crystal; symmetry; method; result
TlCrBrCl2; P4/mmm; r2SCAN+U+rVV10; density of states at the Fermi energy including spin-orbit interaction 0.16 per eV per atom
TaW2Se4S2; R3m; r2SCAN+rVV10; density of states at the Fermi energy including spin-orbit interaction 0.28 per eV per atom
HfMnRh2; P4/mmm; r2SCAN; "density of states at the Fermi energy including spin-orbit interaction 0.21 per eV per atom; cohesive energy Ec including the spin-orbit interaction 5.74 eV atom⁻¹"
Sc2NiIr5B2; P4/mbm; r2SCAN; "density of states at the Fermi energy including spin-orbit interaction 0.30 per eV per atom; cohesive energy Ec including the spin-orbit interaction 6.43 eV atom⁻¹"
PaPt3; P6_3/mmc; r2SCAN; density of states at the Fermi energy including spin-orbit interaction 0.45 per eV per atom
TaWB3; Cmcm; r2SCAN; "density of states at the Fermi energy including spin-orbit interaction 0.28 per eV per atom; cohesive energy Ec including the spin-orbit interaction 7.29 eV atom⁻¹"
Ta2Pd9Te; P4/mmm; r2SCAN; density of states at the Fermi energy including spin-orbit interaction 0.22 per eV per atom
ScNiIrSi3; I4/mmm; r2SCAN; "density of states at the Fermi energy including spin-orbit interaction 0.35 per eV per atom; cohesive energy Ec including the spin-orbit interaction 5.59 eV atom⁻¹"
HgBi2; I4/mmm; r2SCAN+rVV10; density of states at the Fermi energy including spin-orbit interaction 0.45 per eV per atom
CaIn6Sn2; P-3m1; r2SCAN; density of states at the Fermi energy including spin-orbit interaction 0.42 per eV per atom
ScZrIrPd; F-43m; r2SCAN; density of states at the Fermi energy including spin-orbit interaction 0.60 per eV per atom
NbMnIr2; P4/mmm; r2SCAN; "density of states at the Fermi energy including spin-orbit interaction 0.71 per eV per atom; cohesive energy Ec including the spin-orbit interaction 6.12 eV atom⁻¹"
ScAuZn4; P6/mmm; r2SCAN; density of states at the Fermi energy including spin-orbit interaction 0.26 per eV per atom
YAuSi; P-6m2; r2SCAN; density of states at the Fermi energy including spin-orbit interaction 0.49 per eV per atom
Tl4NpF10; C2/m; r2SCAN; density of states at the Fermi energy including spin-orbit interaction 0.17 per eV per atom
Ca2La3NpN6; P-1; r2SCAN; density of states at the Fermi energy including spin-orbit interaction 0.018 per eV per atom